{"formula": "3C-carborundum", "sg": "F-43m", "case": "vanadium replacing Si, 3C polytype, charge -1, spin 1, about Td symmetry, nucleus: Si with 4 C at 1.88 to 1.89 Å, 4.35 Å from the atom with the most spin, mean of 6 alike", "xc": "HSE", "remark": "the isotropic part lacks core polarization", "isotropic ²⁹Si hyperfine coupling a [MHz]": -0.56, "axial ²⁹Si hyperfine coupling b (A∥ = a + 2b) [MHz]": -0.20}
{"formula": "diamond cubic Si", "sg": "Fd-3m", "case": "Al on Si's site next to Au on Si's site, charge 0, spin 1, about C3v symmetry, nucleus: Si with 4 Si at 2.35 to 2.36 Å, 7.73 Å from the atom with the most spin, mean of 6 alike", "xc": "HSE", "remark": "the ground state is unsure; the isotropic part lacks core polarization", "isotropic ²⁹Si hyperfine coupling a [MHz]": -2.68, "axial ²⁹Si hyperfine coupling b (A∥ = a + 2b) [MHz]": -0.95}